Relaxed structures from a DFT study of these cases:
- an O vacancy with added F near the interface of orthorhombic Hf0.5Zr0.5O2(100) on amorphous Al2O3
- an O vacancy near the interface of orthorhombic Hf0.5Zr0.5O2(100) on amorphous Al2O3

They can include metastable forms and reference structures, such as a clean host or a free molecule. Learned potentials proposed many of the starting structures, and made any amorphous part.

A periodic cell (Al54FHf25O181Zr25, charge +1), relaxed in r2SCAN:
286
Lattice="11.3069 0 0 0.0483 11.343 0 0 0 24.4208" pbc="T T T"
O 7.108 3.997 0.013
O 6.176 1.628 0.073
O 3.612 8.179 0.12
O 7.586 8.637 0.059
O 4.488 10.769 0.098
O 1.382 3.402 0.159
O 4.671 4.498 0.189
O 8.691 6.099 0.153
O 10.085 10.068 0.39
O 8.966 2.159 0.495
O 11.131 6.458 0.451
O 1.818 10.977 0.514
Zr 6.403 11.151 0.986
Zr 1.901 1.64 1.143
Zr 4.149 6.412 1.074
Zr 8.876 4.2 1.157
Zr 11.086 8.367 1.3
Hf 1.092 5.049 1.437
Hf 5.511 3.054 1.463
Hf 7.556 7.205 1.489
Hf 3.272 9.748 1.488
Hf 9.862 0.582 1.584
O 3.784 1.828 1.789
O 8.144 10.93 1.962
O 10.661 4.075 2.077
O 1.565 8.627 2.075
O 5.932 6.124 2.186
O 9.409 7.914 2.371
O 0.411 1.122 2.5
O 7.299 3.432 2.537
O 2.81 5.641 2.52
O 5.092 10.252 2.494
O 6.064 1.254 2.697
O 3.911 8.012 2.728
O 1.632 3.4 2.78
O 8.381 5.665 2.763
O 10.53 10.258 2.898
O 0.378 6.441 3.022
O 7.025 8.517 3.008
O 2.65 10.948 3.129
O 9.398 1.821 3.182
O 4.88 3.931 3.223
Zr 4.365 0.632 3.749
Zr 11.156 2.877 3.801
Zr 2.126 7.441 3.795
Zr 8.68 9.612 3.812
Zr 6.616 5.123 3.857
Hf 7.582 1.91 4.085
Hf 3.085 4.075 4.135
Hf 9.923 6.336 4.05
Hf 0.786 10.867 4.109
Hf 5.341 8.615 4.157
O 3.174 2.013 4.618
O 5.412 6.571 4.633
O 0.918 8.853 4.627
O 7.806 11.293 4.601
O 9.994 4.324 4.659
O 9.392 8.04 5.003
O 0.154 1.262 5.131
O 2.432 5.808 5.128
O 6.942 3.571 5.212
O 4.769 10.36 5.157
O 3.422 8.137 5.321
O 5.805 1.334 5.373
O 1.312 3.534 5.413
O 8.094 5.879 5.361
O 7.232 9.108 5.463
O 10.366 10.368 5.479
O 8.875 2.075 5.838
O 11.184 6.516 5.785
O 2.131 11.064 5.834
O 4.327 4.277 5.859
Zr 1.97 1.761 6.416
Zr 8.755 4.128 6.439
Zr 4.22 6.381 6.422
F 5.491 8.154 6.434
Zr 11.003 8.602 6.396
Zr 6.563 10.958 6.362
Hf 9.986 0.632 6.729
Hf 0.989 5.125 6.735
Hf 7.661 7.447 6.694
Hf 5.509 2.904 6.778
Hf 3.283 9.671 6.77
O 6.102 6.025 7.234
O 3.801 1.718 7.301
O 10.592 3.987 7.315
O 1.529 8.588 7.304
O 8.326 10.897 7.353
O 0.465 1.101 7.743
O 2.748 5.654 7.735
O 9.46 7.963 7.715
O 7.302 3.393 7.802
O 5.076 10.233 7.827
O 6.163 1.169 8.039
O 8.459 5.683 7.999
O 1.623 3.377 8.068
O 3.82 7.968 8.102
O 10.653 10.19 8.053
O 0.357 6.301 8.44
O 7.135 8.519 8.439
O 9.425 1.763 8.514
O 4.907 3.927 8.54
O 2.695 10.815 8.505
Zr 4.407 0.59 9.049
Zr 6.635 5.138 9.044
Zr 2.079 7.384 9.046
Zr 11.117 2.865 9.07
Zr 8.86 9.719 9.066
Hf 9.873 6.393 9.347
Hf 0.831 10.829 9.298
Hf 7.62 1.844 9.424
Hf 3.098 3.998 9.382
Hf 5.356 8.603 9.414
O 5.377 6.548 9.836
O 0.93 8.829 9.935
O 3.191 1.963 9.953
O 10.075 4.378 10.011
O 7.707 11.153 9.989
O 0.199 1.189 10.326
O 2.434 5.723 10.271
O 7.01 3.564 10.393
O 9.299 8.12 10.416
O 4.736 10.333 10.54
O 8.068 5.885 10.568
O 10.299 10.445 10.646
O 5.744 1.34 10.725
O 1.309 3.477 10.743
O 3.517 8.058 10.712
O 6.763 8.864 11.033
O 8.898 2.02 11.184
O 4.364 4.242 11.237
O 11.133 6.624 11.183
O 2.104 10.91 11.213
Zr 1.887 1.553 11.554
Zr 8.634 4.158 11.675
Zr 4.083 6.273 11.659
Zr 11.069 8.773 11.662
Zr 6.525 10.868 11.72
Hf 0.799 5.062 11.896
Hf 7.92 7.423 11.974
Hf 3.39 9.55 12.126
Hf 10.017 0.617 12.18
Hf 5.352 2.746 12.205
O 5.93 6.838 12.351
O 10.462 4.126 12.675
O 8.447 10.681 12.716
O 3.443 1.978 12.772
O 2.345 5.929 12.761
O 1.513 8.547 12.81
O 0.388 1.638 12.96
O 7.096 3.409 12.992
O 8.341 5.724 13.12
O 9.694 8.093 13.149
O 11.114 10.363 13.14
O 6.122 0.925 13.229
O 5.217 9.782 13.216
O 3.826 7.699 13.455
O 7.406 8.269 13.847
O 9.416 1.988 13.934
O 1.376 3.867 13.938
Al 5.636 7.862 13.887
O 2.878 10.46 13.918
Al 10.966 2.979 13.963
O 4.423 3.836 14.12
Al 2.11 7.175 14.066
Al 8.691 9.525 14.094
Al 2.915 2.915 14.19
Al 1.207 9.932 14.206
Al 7.905 2.743 14.387
O 0.322 6.379 14.488
Al 7.694 5.769 14.757
O 5.939 6.117 14.773
Al 10.199 7.372 14.76
Al 6.408 0.346 14.859
Al 4.221 9.964 15.022
Al 4.482 5.2 15.188
O 1.583 8.44 15.306
O 7.795 10.574 15.281
O 8.07 4.165 15.44
Al 0.972 4.963 15.413
O 2.768 5.834 15.379
O 10.041 9.068 15.428
O 6.973 1.839 15.527
O 5.279 8.54 15.507
O 2.405 2.111 15.572
O 10.803 3.882 15.6
O 0.787 10.995 15.651
O 8.938 6.613 15.755
O 5.074 11.331 15.825
Al 1.687 0.913 16.509
O 3.246 9.941 16.543
Al 11.032 9.979 16.603
Al 9.366 4.01 16.654
O 4.472 4.893 16.941
Al 6.132 8.165 17.004
Al 2.218 8.644 16.961
Al 8.23 10.316 16.974
Al 7.324 1.992 17.217
O 1.18 5.219 17.233
O 9.074 2.347 17.263
O 7.87 8.642 17.345
O 6.658 6.467 17.409
Al 2.938 5.659 17.461
O 9.833 10.925 17.462
Al 4.351 11.004 17.504
O 0.496 1.42 17.741
Al 8.571 6.896 17.67
O 7.317 0.301 17.781
O 3.091 7.381 17.784
O 0.726 9.174 17.827
O 2.801 0.636 17.869
Al 5.955 4.866 17.905
O 5.354 9.426 17.939
O 6.452 3.213 17.986
O 8.958 5.078 17.999
Al 10.138 1.24 18.154
O 10.345 7.132 18.267
Al 0.238 5.838 18.607
O 5.061 0.293 19.022
Al 1.649 1.085 19.179
O 3.111 5.34 19.294
Al 0.05 8.335 19.308
Al 6.895 0.092 19.49
O 1.219 6.991 19.513
Al 4.982 9.227 19.619
O 5.857 4.965 19.668
O 7.985 6.817 19.714
O 10.156 2.078 19.754
O 1.655 2.837 19.752
O 10.842 4.71 19.766
Al 3.062 7.237 19.76
O 3.208 9.202 19.842
Al 9.037 5.131 19.924
O 4.985 7.487 19.872
O 0.524 11.191 19.981
O 8.714 0.132 20.115
O 9.835 8.909 20.117
Al 3.031 3.878 20.238
O 4.431 2.836 20.308
O 8.116 3.691 20.316
Al 6.31 6.479 20.335
O 6.782 1.63 20.37
Al 0.052 3.166 20.404
Al 6.249 3.376 20.413
O 6.384 10.016 20.381
O 2.758 0.545 20.521
Al 4.437 1.082 20.46
Al 8.572 1.937 20.647
Al 10.239 10.597 20.664
Al 2.048 10.245 20.753
O 0.824 8.938 20.978
Al 8.914 7.71 21.125
O 9.326 5.976 21.546
O 3.042 7.166 21.814
O 2.495 4.286 21.935
O 4.99 0.31 21.987
O 7.744 8.725 22.008
O 0.188 2.724 22.113
O 6.443 6.268 22.069
Al 6.304 10.316 22.132
O 6.207 3.541 22.241
O 8.707 2.062 22.41
O 0.459 6.343 22.433
Al 0.271 8.115 22.412
O 2.773 10.089 22.427
O 10.303 10.566 22.421
Al 2.13 5.891 22.636
O 5.297 8.895 22.573
O 9.86 7.982 22.85
Al 3.594 8.551 22.814
Al 1.764 2.965 22.909
Al 3.625 0.136 23.125
Al 6.608 7.791 23.098
Al 10.07 5.968 23.271
O 2.714 1.596 23.388
Al 10.166 2.437 23.428
Al 7.25 2.517 23.367
Al 6.033 4.994 23.376
Al 8.856 9.585 23.401
O 7.425 10.861 23.414
O 10.037 4.196 23.763
Al 0.255 10.678 23.831
O 0.796 8.918 23.851
O 11.134 1.087 24.252
O 5.935 6.683 24.32
O 2.397 5.841 24.377

A periodic cell (Al54FHf25O181Zr25, charge +1), relaxed in r2SCAN:
286
Lattice="11.3069 0 0 0.0483 11.343 0 0 0 24.4208" pbc="T T T"
O 7.114 3.996 0.004
O 6.188 1.622 0.073
O 1.378 3.415 0.149
O 3.626 8.174 0.119
O 7.558 8.679 0.1
O 4.484 10.782 0.094
O 4.684 4.509 0.211
O 8.678 6.13 0.176
O 10.084 10.086 0.37
O 8.985 2.175 0.492
O 11.128 6.468 0.469
O 1.812 10.982 0.511
Zr 6.417 11.128 0.955
Zr 1.905 1.655 1.131
Zr 4.152 6.408 1.084
Zr 8.862 4.225 1.158
Zr 11.099 8.382 1.276
Hf 1.078 5.058 1.437
Hf 9.881 0.617 1.54
Hf 5.518 3.046 1.468
Hf 7.551 7.232 1.526
Hf 3.263 9.741 1.472
O 3.783 1.846 1.777
O 8.173 10.955 1.954
O 10.647 4.064 2.065
O 1.568 8.592 2.059
O 5.918 6.202 2.26
O 9.443 7.915 2.409
O 0.414 1.131 2.487
O 7.304 3.415 2.523
O 2.8 5.64 2.524
O 5.105 10.211 2.464
O 6.056 1.228 2.683
O 1.611 3.399 2.764
O 8.369 5.673 2.784
O 3.876 7.999 2.753
O 10.595 10.238 2.835
O 0.376 6.419 3.072
O 7.103 8.545 3.094
O 2.654 10.937 3.104
O 9.4 1.775 3.19
O 4.881 3.954 3.229
Zr 4.358 0.626 3.741
Zr 8.806 9.669 3.733
Zr 11.138 2.896 3.797
Zr 2.13 7.419 3.815
Zr 6.622 5.124 3.876
Hf 7.572 1.834 4.061
Hf 3.059 4.072 4.12
Hf 9.889 6.37 4.088
Hf 5.344 8.643 4.118
Hf 0.818 10.909 4.095
O 3.123 1.983 4.57
O 9.972 4.344 4.647
O 0.981 8.87 4.637
O 7.732 11.151 4.604
O 5.486 6.585 4.775
O 0.159 1.282 5.117
O 6.969 3.496 5.142
O 2.412 5.828 5.142
O 9.254 8.11 5.077
O 4.69 10.374 5.106
O 5.797 1.308 5.372
O 1.271 3.556 5.393
O 8.097 5.887 5.398
O 3.607 8.085 5.423
O 10.369 10.387 5.399
O 6.744 8.929 5.727
O 8.879 2.04 5.808
O 11.144 6.556 5.797
O 2.081 11.075 5.831
O 4.138 4.139 5.878
Zr 1.98 1.797 6.402
Zr 8.719 4.096 6.42
Zr 11.018 8.643 6.382
Zr 6.524 10.918 6.407
Zr 4.277 6.314 6.473
Hf 10.014 0.642 6.708
Hf 0.979 5.137 6.737
Hf 3.232 9.668 6.748
Hf 5.501 2.875 6.774
F 6.098 4.971 6.836
Hf 7.787 7.505 6.754
O 3.796 1.668 7.289
O 10.55 3.988 7.304
O 1.499 8.554 7.284
O 8.361 10.879 7.287
O 5.921 7.08 7.549
O 0.49 1.127 7.736
O 5.049 10.14 7.749
O 2.757 5.633 7.753
O 9.566 7.952 7.777
O 7.383 3.263 7.853
O 6.146 1.102 8.047
O 8.354 5.718 7.99
O 10.713 10.221 7.993
O 1.605 3.389 8.056
O 3.734 7.993 8.076
O 9.45 1.679 8.53
O 0.354 6.245 8.458
O 7.303 8.742 8.509
O 2.692 10.789 8.496
O 4.898 3.836 8.597
Zr 6.601 5.074 9.019
Zr 4.395 0.53 9.055
Zr 11.107 2.852 9.061
Zr 2.064 7.365 9.059
Zr 8.948 9.793 9.071
Hf 5.436 8.404 9.221
Hf 0.853 10.843 9.298
Hf 7.62 1.826 9.431
Hf 3.076 3.969 9.399
Hf 9.86 6.399 9.355
O 3.179 1.919 9.946
O 5.33 6.404 9.884
O 0.916 8.827 9.918
O 10.05 4.367 9.992
O 7.737 11.144 10.024
O 0.211 1.194 10.326
O 2.408 5.696 10.288
O 6.998 3.58 10.384
O 9.304 8.145 10.441
O 4.752 10.292 10.498
O 8.061 5.888 10.556
O 10.342 10.463 10.646
O 5.747 1.326 10.718
O 1.307 3.456 10.742
O 3.509 8.005 10.695
O 6.713 8.76 11.014
O 8.901 2.031 11.178
O 11.115 6.614 11.169
O 2.112 10.894 11.201
O 4.317 4.2 11.27
Zr 1.889 1.534 11.564
Zr 8.632 4.157 11.665
Zr 4.067 6.245 11.671
Zr 11.077 8.775 11.664
Zr 6.498 10.829 11.69
Hf 0.797 5.054 11.88
Hf 7.955 7.412 11.98
Hf 3.411 9.516 12.075
Hf 10.007 0.617 12.185
Hf 5.341 2.717 12.21
O 5.946 6.845 12.352
O 10.459 4.12 12.664
O 8.451 10.652 12.697
O 3.439 1.955 12.79
O 2.323 5.919 12.768
O 1.516 8.534 12.798
O 0.381 1.629 12.962
O 7.089 3.392 12.98
O 8.34 5.711 13.116
O 11.119 10.362 13.139
O 6.116 0.887 13.208
O 9.711 8.083 13.159
O 5.229 9.745 13.184
O 3.829 7.672 13.443
O 7.417 8.26 13.849
O 9.41 1.985 13.929
O 1.37 3.859 13.937
Al 5.639 7.876 13.874
O 2.896 10.441 13.883
Al 10.963 2.979 13.959
O 4.419 3.832 14.124
Al 2.106 7.17 14.065
Al 8.697 9.521 14.092
Al 2.912 2.913 14.194
Al 1.223 9.932 14.192
Al 7.904 2.75 14.381
O 0.323 6.378 14.501
O 5.936 6.116 14.75
Al 6.412 0.341 14.847
Al 7.697 5.776 14.756
Al 10.21 7.377 14.774
Al 4.214 9.963 15.014
Al 4.478 5.2 15.185
O 1.587 8.444 15.297
O 7.8 10.575 15.272
O 8.065 4.17 15.435
Al 0.969 4.958 15.413
O 2.765 5.831 15.378
O 10.041 9.073 15.432
O 6.967 1.839 15.511
O 5.277 8.543 15.496
O 2.406 2.123 15.583
O 10.795 3.881 15.597
O 0.797 10.998 15.638
O 8.94 6.615 15.754
O 5.075 11.328 15.81
Al 1.684 0.919 16.509
O 3.242 9.948 16.532
Al 11.036 9.991 16.594
Al 9.36 4.014 16.654
O 4.474 4.903 16.938
Al 6.129 8.172 16.997
Al 2.216 8.65 16.956
Al 8.233 10.32 16.967
Al 7.317 1.994 17.204
O 1.176 5.22 17.233
O 9.067 2.349 17.258
O 7.867 8.646 17.34
O 6.658 6.471 17.391
Al 2.935 5.665 17.457
O 9.833 10.932 17.454
Al 4.349 11.009 17.495
O 0.491 1.424 17.738
Al 8.569 6.901 17.665
O 7.313 0.303 17.769
O 3.089 7.387 17.777
O 0.724 9.181 17.82
O 2.797 0.637 17.867
Al 5.955 4.872 17.902
O 5.347 9.43 17.93
O 6.449 3.218 17.972
O 8.953 5.085 17.997
Al 10.132 1.245 18.154
O 10.34 7.142 18.261
Al 0.234 5.848 18.602
O 5.06 0.297 19.013
Al 1.646 1.093 19.176
O 3.11 5.349 19.29
Al 0.046 8.342 19.303
Al 6.892 0.098 19.481
O 1.216 6.999 19.506
Al 4.983 9.235 19.611
O 10.156 2.093 19.75
O 1.654 2.846 19.747
O 5.857 4.973 19.664
O 7.974 6.825 19.717
O 10.836 4.725 19.765
Al 3.059 7.245 19.755
O 3.208 9.21 19.836
Al 9.031 5.143 19.929
O 4.982 7.494 19.868
O 0.523 11.198 19.975
O 8.718 0.145 20.098
O 9.829 8.914 20.119
Al 3.031 3.887 20.234
O 4.43 2.842 20.301
O 8.111 3.702 20.316
Al 6.301 6.485 20.346
Al 4.436 1.088 20.449
O 6.782 1.637 20.363
Al 0.051 3.182 20.397
Al 6.246 3.383 20.413
O 6.394 10.014 20.369
O 2.756 0.554 20.519
Al 8.571 1.949 20.641
Al 2.048 10.251 20.747
Al 10.237 10.605 20.655
O 0.822 8.945 20.97
Al 8.904 7.72 21.13
O 9.316 5.992 21.55
O 3.037 7.173 21.812
O 2.499 4.296 21.932
O 4.994 0.311 21.974
O 7.74 8.725 22.032
O 0.186 2.748 22.106
O 6.42 6.28 22.081
Al 6.311 10.312 22.117
O 6.195 3.548 22.241
O 8.707 2.075 22.405
O 0.457 6.35 22.437
Al 0.27 8.12 22.405
O 2.775 10.097 22.422
O 10.304 10.572 22.409
Al 2.127 5.899 22.64
O 5.296 8.902 22.576
Al 3.592 8.556 22.81
Al 1.764 2.975 22.901
O 9.862 7.99 22.864
Al 3.63 0.146 23.113
Al 6.599 7.798 23.123
Al 10.062 5.991 23.279
O 2.714 1.604 23.379
Al 7.241 2.52 23.354
Al 10.165 2.466 23.417
Al 6.034 5.002 23.384
Al 8.851 9.595 23.401
O 7.429 10.877 23.395
O 10.024 4.221 23.76
O 0.806 8.929 23.837
Al 0.26 10.687 23.811
O 11.144 1.102 24.223
O 2.4 5.846 24.381
O 5.952 6.686 24.351

A periodic cell (Al54FHf25O181Zr25, charge +1), relaxed in r2SCAN:
286
Lattice="11.3069 0 0 0.0483 11.343 0 0 0 24.4208" pbc="T T T"
O 6.21 1.601 0.052
O 1.391 3.417 0.149
O 3.629 8.192 0.093
O 7.508 8.736 0.128
O 4.499 10.792 0.084
O 4.712 4.494 0.211
O 8.628 6.139 0.15
O 10.089 10.101 0.363
O 9.047 2.196 0.518
O 11.141 6.468 0.505
O 1.827 10.992 0.514
Zr 6.447 11.091 0.903
Zr 4.145 6.395 1.032
Zr 1.926 1.656 1.112
Zr 8.875 4.26 1.122
Zr 11.109 8.343 1.203
Hf 5.558 3.04 1.427
Hf 1.083 5.079 1.392
Hf 3.268 9.735 1.44
Hf 9.908 0.627 1.524
Hf 7.553 7.226 1.492
O 3.8 1.827 1.79
O 1.565 8.587 2.035
O 8.192 10.97 1.961
O 10.656 4.07 2.078
O 5.927 6.197 2.237
O 9.458 7.923 2.405
O 0.437 1.148 2.485
O 7.323 3.412 2.517
O 2.807 5.638 2.499
O 5.109 10.205 2.453
O 6.083 1.211 2.656
O 3.881 7.998 2.72
O 1.647 3.401 2.767
O 8.372 5.679 2.794
O 10.606 10.267 2.83
O 0.39 6.397 3.099
O 7.114 8.541 3.111
O 2.662 10.931 3.111
O 9.431 1.764 3.217
O 4.896 3.938 3.208
Zr 4.368 0.625 3.68
Zr 8.825 9.674 3.67
Zr 11.165 2.91 3.768
Zr 6.593 5.143 3.847
Zr 2.124 7.44 3.758
Hf 7.587 1.827 4.012
Hf 9.901 6.373 4.048
Hf 3.086 4.074 4.083
Hf 5.34 8.636 4.082
Hf 0.818 10.909 4.076
O 3.208 2.023 4.611
O 0.947 8.865 4.612
O 7.753 11.112 4.613
O 10.014 4.355 4.675
O 5.438 6.6 4.741
O 0.162 1.294 5.127
O 6.957 3.511 5.129
O 2.45 5.819 5.093
O 9.243 8.115 5.085
O 4.705 10.371 5.116
O 5.833 1.257 5.287
O 1.331 3.556 5.401
O 8.08 5.849 5.402
O 3.535 8.131 5.369
O 10.387 10.391 5.412
O 8.824 2.026 5.832
O 11.139 6.594 5.8
O 6.653 8.84 5.8
O 2.065 11.058 5.827
O 4.37 4.289 5.873
Zr 1.952 1.77 6.395
Zr 8.731 4.077 6.406
Zr 4.117 6.355 6.387
Zr 11.071 8.672 6.389
Zr 6.541 10.881 6.376
Hf 5.515 2.78 6.596
Hf 9.992 0.619 6.712
Hf 0.907 5.141 6.705
Hf 7.92 7.507 6.67
Hf 3.294 9.723 6.739
O 3.806 1.472 7.176
F 6.147 6.357 7.212
O 10.558 3.982 7.307
O 1.578 8.6 7.282
O 8.35 10.791 7.288
O 2.611 5.745 7.64
O 0.456 1.121 7.745
O 7.129 3.542 7.735
O 9.599 7.999 7.766
O 5.092 10.192 7.819
O 6.212 1.144 7.973
O 8.486 5.747 7.984
O 3.967 7.918 7.975
O 10.674 10.237 8.032
O 1.6 3.391 8.083
O 4.603 3.32 8.413
O 7.212 8.497 8.431
O 9.364 1.806 8.464
O 0.372 6.299 8.457
O 2.709 10.758 8.523
O 4.79 4.756 8.62
Zr 4.405 0.599 9.025
Zr 2.142 7.397 8.992
Zr 11.084 2.86 9.069
Zr 6.798 5.248 9.115
Zr 8.87 9.737 9.096
Hf 0.845 10.831 9.307
Hf 7.583 1.876 9.42
Hf 9.943 6.428 9.391
Hf 5.43 8.635 9.403
Hf 2.983 3.942 9.511
O 5.531 6.642 9.845
O 0.917 8.804 9.894
O 3.099 1.864 9.965
O 10.077 4.38 10.005
O 7.712 11.209 9.959
O 0.183 1.205 10.332
O 7.041 3.649 10.339
O 2.431 5.766 10.259
O 9.323 8.141 10.429
O 4.749 10.373 10.526
O 8.143 5.916 10.606
O 3.563 8.078 10.641
O 10.305 10.461 10.638
O 5.743 1.406 10.71
O 1.321 3.484 10.8
O 6.826 8.944 11.004
O 8.877 2.038 11.169
O 11.133 6.623 11.215
O 2.063 10.867 11.22
O 4.348 4.223 11.252
Zr 1.857 1.493 11.603
Zr 4.13 6.3 11.629
Zr 8.656 4.174 11.711
Zr 11.086 8.786 11.66
Zr 6.52 10.901 11.711
Hf 0.823 5.087 11.95
Hf 7.904 7.464 11.992
Hf 3.411 9.54 12.122
Hf 9.993 0.631 12.188
Hf 5.315 2.749 12.274
O 5.93 6.869 12.346
O 10.468 4.136 12.683
O 8.445 10.707 12.72
O 3.413 1.975 12.794
O 2.408 5.931 12.757
O 1.523 8.539 12.796
O 0.363 1.642 12.985
O 7.088 3.426 12.983
O 8.336 5.742 13.136
O 9.689 8.117 13.138
O 11.123 10.377 13.123
O 6.112 0.949 13.231
O 5.221 9.823 13.185
O 3.834 7.736 13.421
O 9.395 2.015 13.917
O 1.368 3.894 13.928
Al 5.64 7.828 13.901
O 7.399 8.291 13.854
O 2.875 10.47 13.894
Al 10.957 2.992 13.985
O 4.422 3.812 14.143
Al 2.13 7.182 14.06
Al 8.689 9.541 14.102
Al 2.89 2.925 14.21
Al 1.206 9.937 14.207
Al 7.893 2.77 14.394
O 0.325 6.382 14.445
Al 10.198 7.38 14.747
Al 7.69 5.782 14.78
O 5.932 6.112 14.79
Al 6.405 0.364 14.864
Al 4.215 9.983 15.015
Al 4.485 5.196 15.201
O 1.593 8.443 15.293
O 7.792 10.593 15.275
Al 0.968 4.984 15.417
O 2.771 5.845 15.36
O 10.049 9.08 15.407
O 6.964 1.86 15.524
O 8.078 4.176 15.452
O 5.266 8.553 15.491
O 2.342 2.133 15.575
O 10.801 3.895 15.607
O 0.777 11.003 15.639
O 8.942 6.634 15.75
O 5.013 0.012 15.811
Al 1.657 0.922 16.522
O 3.231 9.972 16.526
Al 11.018 9.996 16.599
Al 9.369 4.013 16.682
O 4.455 4.899 16.949
Al 6.116 8.172 16.999
Al 2.217 8.666 16.957
Al 8.209 10.331 16.975
Al 7.316 2.018 17.219
O 1.173 5.26 17.224
O 9.068 2.35 17.289
O 7.856 8.655 17.33
O 6.654 6.48 17.41
Al 2.934 5.686 17.473
O 9.813 10.928 17.452
Al 4.337 11.028 17.499
Al 8.562 6.916 17.683
O 7.29 0.32 17.759
O 0.464 1.413 17.752
O 3.108 7.409 17.764
O 0.725 9.202 17.816
O 2.791 0.665 17.868
Al 5.944 4.888 17.91
O 5.344 9.449 17.914
O 6.439 3.235 17.98
O 8.975 5.107 18.003
Al 10.108 1.224 18.215
O 10.337 7.179 18.256
Al 0.224 5.882 18.6
O 5.055 0.294 19.024
Al 1.639 1.12 19.178
O 3.111 5.376 19.292
Al 0.047 8.366 19.305
Al 6.898 0.123 19.475
O 1.223 7.031 19.485
Al 4.997 9.269 19.602
O 1.664 2.877 19.735
O 5.846 4.994 19.669
O 7.979 6.848 19.713
O 10.185 2.138 19.775
O 10.848 4.764 19.777
Al 3.066 7.274 19.753
O 3.216 9.241 19.827
O 4.99 7.527 19.86
O 8.764 0.195 20.023
Al 9.035 5.162 19.956
O 0.524 11.216 19.974
O 9.829 8.931 20.133
Al 3.048 3.907 20.226
O 4.439 2.854 20.28
O 8.112 3.724 20.31
Al 6.302 6.506 20.338
O 6.436 10.022 20.35
Al 4.433 1.106 20.444
O 6.8 1.648 20.37
Al 0.074 3.228 20.407
Al 6.261 3.402 20.397
O 2.751 0.584 20.524
Al 8.591 1.999 20.637
Al 2.052 10.273 20.741
Al 10.245 10.622 20.653
O 0.826 8.968 20.967
Al 8.904 7.726 21.134
O 9.31 6.019 21.564
O 3.041 7.194 21.789
O 2.517 4.311 21.923
O 5.011 0.319 21.958
O 0.208 2.773 22.113
O 6.416 6.294 22.074
O 7.751 8.732 22.051
Al 6.331 10.316 22.094
O 6.179 3.558 22.228
O 8.719 2.088 22.41
O 0.468 6.367 22.427
Al 0.28 8.126 22.396
O 2.785 10.121 22.412
O 10.295 10.594 22.403
Al 2.131 5.919 22.622
O 5.3 8.921 22.554
Al 3.595 8.574 22.785
Al 1.79 2.994 22.898
O 9.878 8.01 22.905
Al 3.651 0.159 23.098
Al 6.59 7.809 23.116
Al 7.216 2.517 23.299
Al 10.063 6.021 23.28
O 2.742 1.621 23.383
Al 10.183 2.483 23.417
Al 6.054 5.003 23.375
Al 8.861 9.609 23.393
O 7.448 10.899 23.366
O 10.048 4.245 23.764
O 0.83 8.954 23.815
Al 0.266 10.694 23.795
O 11.173 1.108 24.21
O 5.939 6.699 24.338
O 7.129 3.961 24.411
O 2.425 5.848 24.352
